First-principles data

| formula | space group | case | method | remark | result |
|---|---|---|---|---|---|
| wurtzite ZnO | P63mc | Mo on Zn's site, charge +3, spin 1/2, about Cs symmetry, nucleus: Zn with 4 O at 1.90 to 2.20 Å, 3.12 Å from the atom with the most spin, mean of 2 alike | DD-PBE0 on HSE06 geometries | - | quadrupole coupling constant of ⁶⁷Zn 40.8 MHz; site spin magnetisation (Voronoi-cell integration) 0.006 electrons |
| monoclinic Ga$_{2}$O$_{3}$ | - | In dopant on a Ga site adjacent to a Zn dopant on a Ga site, charge 0, spin 1/2, on the Ga site with 4 O at a mean 1.84 Å and the Ga site with 6 O at a mean 2.00 Å, about Cs symmetry, nucleus: Zn with 4 O at 1.88 to 2.02 Å, part of the defect, 2.02 Å from the atom with the most spin | HSE06 hybrid DFT | - | quadrupole coupling constant of ⁶⁷Zn 28.5 MHz; asymmetry parameter of the electric-field-gradient (EFG) tensor 0.40; site spin magnetisation (Voronoi-cell integration) 0.017 electrons; s-projected spin magnetization within the atom's PAW sphere -0.005 electrons; integrated p spin density inside the atomic PAW sphere -0.005 electrons; d-projected spin magnetization within the atom's PAW sphere 0.027 electrons |
| AlN | - | Be dopant on an Al site adjacent to a Zn dopant on an Al site, charge +1, spin 3/2, about Cs symmetry, nucleus: Zn with 4 N at 1.91 to 2.17 Å, part of the defect, 5.13 Å from the atom with the most spin | DD-PBE0 on HSE06 geometries | a lower, rearranged state exists; a state with opposed spins is lower; the ground state is unsure | quadrupole coupling constant of ⁶⁷Zn -44.9 MHz; site spin magnetisation (Voronoi-cell integration) 0.104 electrons |
| GaN | - | Zn dopant on a Ga site adjacent to a Ga vacancy, charge -1, spin 3/2, about C1 symmetry, nucleus: Zn with 4 N at 1.97 to 2.04 Å, part of the defect, 1.97 Å from the atom with the most spin | r2SCAN on HSE06 geometries | - | quadrupole coupling constant of ⁶⁷Zn 10.6 MHz; site spin magnetisation (Voronoi-cell integration) 0.013 electrons |
| Si | - | Te substitutional adjacent to a Zn substitutional, charge +1, spin 1/2, about Cs symmetry, nucleus: Zn with 3 Si at 2.32 to 2.39 Å and 1 Te at 2.69 Å, part of the defect, 2.39 Å from the atom with the most spin | HSE06 hybrid DFT | probably depends on the cell's size; the sign means little, as η is near 1 | quadrupole coupling constant of ⁶⁷Zn -37.2 MHz; asymmetry parameter of the electric-field-gradient (EFG) tensor 0.90 |
| InGaZnO4 | P2/m | Li on Zn's site next to W on In's site, Ga and Zn ordered in rows, charge +1, spin 1/2, on the In site with 6 O at a mean 2.19 Å, about C1 symmetry, nucleus: Zn with 4 O at 1.94 to 2.06 Å, 3.51 Å from the atom with the most spin | HSE06 hybrid DFT | sensitive to the k-mesh | quadrupole coupling constant of ⁶⁷Zn 11.2 MHz; asymmetry parameter of the electric-field-gradient (EFG) tensor 0.73; site spin magnetisation (Voronoi-cell integration) 0.002 electrons; s-projected spin magnetization within the atom's PAW sphere 0.001 electrons; integrated p spin density inside the atomic PAW sphere 0.001 electrons; d-projected spin magnetization within the atom's PAW sphere 0.001 electrons |